compound; symmetry; case; method; remark; result
reaction Ru(acac)3(g) + SiH3N(CH3)2(g) → RuSi(s) + 6/5 CH2CCCCH2(g) + CH3NCH2(g) + 3 CH3CHO(g) + 3 CO(g) + 41/10 H2(g); -; acac: acetylacetonate; RPBE//rev-vdW-DF2; this method missed its lab check, putting depositions too far uphill; "electronic reaction energy 7.57 eV; reaction free energy with each gas at 1 bar (200 °C) -1.28 eV; reaction free energy with each gas at 1 bar (300 °C) -2.85 eV; reaction free energy with each gas at 1 bar (400 °C) -4.42 eV"
gas-phase reaction [Y(OMe)3]2 → 2 Y(OMe)3; -; -; ωB97M-V//PBE0-D3(BJ); not checked against measurements; "dissociation enthalpy at 298 K 251.3 kJ/mol; Gibbs energy of reaction at 298 K and 1 bar 184 kJ/mol; Gibbs energy of reaction at 500 K and 1 bar 136 kJ/mol; Gibbs energy of reaction at 700 K and 1 bar 88 kJ/mol"
ZnInGaO4; R3m; Sb on Zn's site, ordered model, charge +1, no free-carrier scattering, 1e20 defects/cm³, averaged over directions; r2SCAN + T-matrix and Boltzmann transport; "this method missed its lab check on dopants that give free carriers; the real, disordered material conducts heat much less well"; lattice thermal conductivity at 300 K (with only the defect's mass change) 22.2 W/(m K)
near-interface Si dangling bond with three Si back-bonds at HfO2/Si(001); -; d = 0.7 Å into Si, interface 2: lower Si(001)/HfO2; HISS; "one site in one model; shallow levels aren't counted"; "stable charge with the Fermi level at the VBM of Si 1 e; stable charge with the Fermi level at the CBM of Si -1 e"
O2 adsorbed on bare Ir(111); -; coverage 0.98 per nm², intact; rev-vdW-DF2; -; shortest bond from adsorbate O to surface Ir 1.98 Å
bond scission of adsorbed CH3CH2C that gives CH3CHC* and H* on molybdenum (321); -; -; harmonic transition-state theory on r2SCAN+rVV10//rev-vdW-DF2; the same calculation in rev-vdW-DF2 missed its lab check on barriers; "log10 of the forward rate constant in s⁻¹ (200 °C) 11.3; log10 of the forward rate constant in s⁻¹ (300 °C) 11.6; log10 of the forward rate constant in s⁻¹ (400 °C) 11.8; log10 of the backward rate constant in s⁻¹ (300 °C, per site at unit coverages) 4.7"
an adatom of Sc on free-standing monolayer h-BN; -; -; r2SCAN+rVV10; "the electrons may not be bound; such values missed their lab check"; "transition level above valence band (0/-1) 4.91 eV; transition level relative to the vacuum level (0/-1) -1.13 eV"
theta-alumina; -; N_{O}-F_{O}, global-minimum configuration found for each charge state; DFT-HSE06; "the supercell may bias an open shell's anisotropy; not checked against measurements"; "slope of the formation energy with tensile biaxial strain in the (001) plane (charge +1, Fermi level at the valence band top) -114 meV/%; slope of the formation energy with tensile strain under uniaxial stress along [100] (charge +1, Fermi level at the valence band top) -19 meV/%"
dimerized Si(100)-(2×1) surface saturated with one H atom per dimer atom; -; reaction Si-H* + SiH4 → Si-SiH3* + H2, slab cell with a surface area of 1.18 nm²; ωB97M-V//r2SCAN+rVV10 with a CCSD(T) cluster correction; not checked against measurements; "reaction energy (from the separated reactants to the adsorbed products) -0.18 eV; reaction energy (from the separated reactants to the separated products) -0.14 eV; desorption energy of the gaseous product 0.04 eV"
trimolybdenum silicide (Mo3Si); No. 223; point defect Co_{Mo}; DFT-r2SCAN; "not checked against measurements; it's magnetic in only some functionals"; "formation energy relative to that of Co's most stable site (extreme Mo-rich limit, where a native defect costs no energy) 2.05 eV; formation energy relative to that of Co's most stable site (extreme Si-rich limit, where a native defect costs no energy) 0.00 eV; formation energy relative to that of Co's most stable site (chemical potentials midway between their two extremes) 0.10 eV"
clean C54 TiSi2(001) surface; -; Si atom (bonded to H and 3 Cl) of intact adsorbed SiHCl3, 0.64 nm⁻² coverage; PBEsol ΔSCF on r2SCAN+rVV10 geometries; "its lab check passed, but had no case like this; the thin slab distorts; the surface is metastable, as it has a lower form; at best metastable, as a reacted form is lower"; "core-level Si 2p3/2 binding energy (from the Fermi level, calibrated to one measured line) 102.95 eV; core-level Si 2p3/2 binding-energy shift (relative to the substrate's own line) 3.80 eV"
splitting of chemisorbed SiI2OH into adsorbed SiIOH and an iodine adatom on Si-terminated MoSi2(112) with the tetragonal structure; -; -; harmonic transition-state theory on optB88-vdW//rev-vdW-DF2; the same calculation in rev-vdW-DF2 missed its lab check on barriers; "log10 of the forward rate constant in s⁻¹ (200 °C) 11.2; log10 of the forward rate constant in s⁻¹ (300 °C) 11.4; log10 of the forward rate constant in s⁻¹ (400 °C) 11.5; log10 of the backward rate constant in s⁻¹ (300 °C, per site at unit coverages) 8.5"
aqueous cleavage of the Si-H bond of Si(SiH3)3-H (a cluster model of silicon) by HO2⁻ (keeping its O-O bond); -; with 3 extra explicit water molecules and 1 M etchant, via an associative route; PBE0-D3(BJ)/SMD//B3LYP-D4; this method missed its lab check; "Gibbs energy of the reactant complex relative to the separated reactants (25 °C) 28.8 kJ/mol; Gibbs energy of the first transition state relative to the separated reactants (Si-O forms, 25 °C) 41.2 kJ/mol; Gibbs energy of the intermediate relative to the separated reactants (adduct, 25 °C) 29.9 kJ/mol; Gibbs energy of the second transition state relative to the separated reactants (Si-H breaks and H transfer, 25 °C) 74.5 kJ/mol; Gibbs energy of the product complex relative to the separated reactants (25 °C) -13.6 kJ/mol"
amorphous InZnO_x (In/Zn = 1/3); -; "O atom (bonded to 1 In and 3 Zn; 2.54 Å from the defect) at interstitial H (charge -1; as a hydroxyl; nearest metals Zn at 2.2 Å, Zn at 2.3 Å, Zn at 2.4 Å, Zn at 2.6 Å and In at 2.8 Å)"; LAK on r2SCAN geometries; "such values missed their lab check; a learned potential made the glass; it may ionize in a larger cell; metals trap two of the electrons, and in HSE06 such forms are almost never as stable as charge +1"; quadrupole coupling C_Q of ¹⁷O 2.62 MHz
amorphous HfO2 layer between (001)-oriented Ti3AlC electrodes; -; "O atom (bonded to 3 Hf at 2.13 to 2.25 Å and 1 Ti at 2.31 Å; 2.4 Å into the amorphous HfO2 from the electrode's outer plane) in a stack"; r2SCAN ΔSCF; "atoms' shifts narrowly missed their lab check; one small model of the interface; the stack's own moments are left out; the oxide's binding energies are probably too high"; core-level O 1s binding energy (from the Fermi level, calibrated to one measured line) 531.34 eV
model 2 of the a-SiO2/a-InGaZnO4 interface with a nearby oxygen vacancy; -; 0.5 Å deep in the a-InGaZnO4 layer measured from interface 1, bonded to 1 In, 1 Si and 1 Zn; DFT-HSE06; "one site in one model; shallow levels aren't counted; includes a wider rearrangement of the stack; a lower structure may be missing"; stable charge across the gap of amorphous InGaZnO4 2 e
amorphous 4:2:3 indium-gallium-zinc oxide; -; "O atom (bonded to 3 In; 2.73 Å from the defect) at interstitial H (charge -1; as H on metal; nearest metals In at 1.9 Å, In at 2.1 Å, In at 3.0 Å, Zn at 3.3 Å and Ga at 3.6 Å)"; HSE06 on r2SCAN geometries; "such values missed their lab check; a learned potential made the glass; usually not the lowest form at this charge"; quadrupole coupling C_Q of ¹⁷O 5.28 MHz
gas-phase dissociation SiH2(NCMe)⁻ (in loosely held pieces) → SiH(NCMe) + H⁻; -; NCMe: acetonitrile; ωB97M-V//ωB97X-D3(BJ); not checked against measurements; dissociation energy at 0 K 3.01 eV
a-SiO2 with a surface OH coverage of 4.1 per nm²; -; reaction O-H* + BuCCH → O-(BuCCH·H)* (BuCCH = 1-hexyne), slab cell with a surface area of 1.45 nm²; HSE06-D3(BJ)//r2SCAN+rVV10; "not checked against measurements; one patch of a glass that a learned potential made; the slab has a lower form"; reaction energy (from the separated reactants to the adsorbed products, with the surface annealed) -1.80 eV
perovskite lanthanum lutetium oxide; -; -; DFT-PBEsol; -; static permittivity (at 0 K) 30.9
(2×2)-O_hcp/Ru(0001) at θ_O = 0.25; -; "surface Ru atom (bonded to O and 9 Ru, and to Ru of the adsorbate; 1.1 Å below the adsorbate-free surface's top heavy atom) beside the adsorbed product of the step RuCp2 → Ru(C5H5)* + C5H5*, 0.99 nm⁻² coverage"; RPBE ΔSCF on r2SCAN+rVV10 geometries; "its lab check passed, but had no case like this; the product may have lower forms"; "core-level Ru 3d5/2 binding energy (from the Fermi level, calibrated to one measured line) 280.09 eV; core-level Ru 3d5/2 binding-energy shift (relative to the substrate's own line) 0.10 eV"
Nb4N3; I4/mmm; Al migration by the vacancy mechanism, on Nb's site, paired with a vacancy of Nb; DFT-r2SCAN; -; "Bader charge of Al (at the transition state) 2.29 e; magnetic moment of Al (at the transition state) 0.0 μB; relaxation volume (at the transition state) -5.9 Å³; shortest Al-N distance (at the transition state) 2.01 Å"
bcc V(110)/fcc Rh(111) interface; -; layers bottom-up, max. strain 2.5%, close-packed directions parallel; DFT-r2SCAN; an idealized interface; "interlayer spacing (between the lower V and the upper Rh) 2.09 Å; shortest V-Rh distance (between the lower V and the upper Rh) 2.45 Å"
Al-Ta co-doped m-ZrO2 (P21/c), 3.12 cat% Al and 3.12 cat% Ta; -; stress-free, Zr30AlTaO64 SQS supercell, one configuration; DFT (LDA); not checked against measurements; energy relative to the polar Pca21 phase -42.1 meV per formula unit
Zr2Be17; No. 166; at the r2SCAN equilibrium geometry; HSE06 + Boltzmann transport with a constant mean free path; the same calculation in r2SCAN missed its lab check; "ordinary weak-field Hall coefficient at 295 K (negative if electron-like) (field along a) 1.72 ×10⁻¹⁰ m³/C; ordinary weak-field Hall coefficient at 295 K (negative if electron-like) (field along c) 0.487 ×10⁻¹⁰ m³/C; ordinary weak-field Hall coefficient at 295 K (negative if electron-like) (averaged over directions) 1.31 ×10⁻¹⁰ m³/C"
sphalerite-type AlN with Mg and Ta occupying 4.17% and 2.08% of the cation sublattice, respectively; -; stress-free, Al45Mg2TaN48 SQS supercell, one configuration; r2SCAN+rVV10; -; volume per cation site 21.14 Å³
pristine (0001) facet of β-phase Si3N4; -; "Cl atom (bonded to B, and to Si of the surface; one of 3 alike) of intact adsorbed BCl3, 0.67 nm⁻² coverage"; HSE06 ΔSCF on r2SCAN+rVV10 geometries; "not checked against measurements; the surface is metastable, as it has a lower form; at best metastable, as a reacted form is lower"; core-level Cl 2p3/2 binding-energy shift (relative to Cl bonded to B in gaseous BCl3) -0.17 eV
the reaction RuF* + H* → Ru* + HF* on Al-terminated RuAl(100); -; -; r2SCAN+rVV10//rev-vdW-DF2; this method puts whole depositions too far uphill; reaction energy (each species adsorbed separately) 1.06 eV
otherwise H-covered Si(001)-2×1; -; reaction F* + H* → HF(g) (recombinative desorption) at neighbouring atoms of two dimers in one row (Ge-F and Ge-H), 2.36 nm² cell; rev-vdW-DF2//r2SCAN+rVV10; "not checked against measurements; a state with two lone dangling bonds may have a lower, spin-polarized form"; "reaction energy (to the separated products) 1.89 eV; reaction energy (to the adsorbed products, before desorption) 1.45 eV; desorption energy of the gaseous product 0.44 eV"
gallium arsenide (GaAs); -; point defect Bi_{Ga}, electrically neutral, 1x10^20 defects/cc; PBEsol (partly with r2SCAN force constants) + T-matrix and Boltzmann transport; "the same calculation in r2SCAN missed its lab check; from a small supercell, whose images affect the defect strongly"; "mean phonon-defect scattering rate (0.5 THz) 0.32 ns⁻¹; mean phonon-defect scattering rate (1 THz) 52 ns⁻¹; mean phonon-defect scattering rate (1.5 THz) 56 ns⁻¹; mean phonon-defect scattering rate (2 THz) 63 ns⁻¹; mean phonon-defect scattering rate (3 THz) 49 ns⁻¹; mean phonon-defect scattering rate (4 THz) 19 ns⁻¹"
a-HfO2 with a surface OH coverage of 6.7 per nm²; -; "reaction O-H* + Hf(OtBu)4 → O-Hf(OtBu)3* + tBuOH (Hf(OtBu)4 = tetrakis(tert-butoxo)hafnium) at a full inhibitor layer of bis(dimethylamino)dimethylsilane (bound by SiMe2(NMe2)2 + H* → SiC4H12N* + C2H7N; 1.7 per nm²), less one molecule per cell,, slab cell with a surface area of 1.19 nm²"; r2SCAN+rVV10; one patch of a glass that a learned potential made; "Bader charge of the reacting H atom at the transition state 0.63 e; Bader charge of the reacting Hf atom at the transition state 2.71 e"
sixfold-coordinated site on the α-AlF3 (01-12) surface; -; top Al atom (originally bonded to 6 F), A = 1.92 nm² per surface cell; r2SCAN+rVV10; -; "Bader charge of the Al atom 2.66 e; length of the Al atom's shortest bond to the surface 1.84 Å"